We ran HSE06 hybrid DFT on NbGa (Pnma) and found that its bulk elastic modulus is 171 GPa.

We ran MACE-MPA-0 (machine-learned potential) on Mg6S5Se (C2/m) and found that its enthalpy of formation is -1.39 eV per atom.

When MgLa2 (I4/mmm) (3 GPa) is calculated with BEEF-vdW, the near-Fermi-level density of states (DOS, window half-width ≈ 0.2 eV) is 1.216 states/eV per atom and the average Fermi velocity is 3.310 10⁵ m/s.

When Fe2TeS6 (P4_2/mnm) is calculated with r2SCAN meta-GGA, the near-Fermi-level density of states (DOS, window half-width ≈ 0.4 eV) is 0.430 states/eV per atom, the spin polarization around the Fermi energy is 12.92 % and the maximum local spin moment is 2.767 μB.